Computed values

Task: estimate the r2SCAN+D3(BJ) result for Cs2LiAlF6 (P-3m1).
Answer: heat of formation -3.49 eV atom⁻¹

Task: estimate the SevenNet-l3i5 (machine-learned potential) result for SrRhF6 (R-3).
Answer: heat of formation -2.48 eV atom⁻¹

Task: estimate the r2SCAN+rVV10 result for SrThBr6 (C2/m) (remark: doubtful: it includes the strain energy of another functional's geometry).
Answer: heat of formation -2.31 eV atom⁻¹

Task: estimate the HSE06 result for Ti3S4Se2 (Cm) (remark: doubtful: it includes the strain energy of another functional's geometry).
Answer: heat of formation -1.41 eV atom⁻¹